- HfTiSe2Te2 [P3m1, trigonal]: HSE06+D3(BJ) (remark: doubtful: the average over energy may be far from the value at the Fermi level itself, and can even change the other way) density of states within about 0.4 eV of the Fermi level 0.238 states/eV per atom
- Ba2MnNbO6 [Fm-3m], spins alternating (001) planes: r2SCAN+rVV10 density of states within about 0.4 eV of the Fermi level 0.072 states/eV per atom, largest spin moment on one atom 3.675 μB